compound  symmetry  system  method  mean atomic volume [Å³ per atom]
SrAu2MgGe  Imm2  -  HSE06  23
Ti2TaMoNb2C6  C2  -0.5% biaxial strain in the (001) plane  r2SCAN  11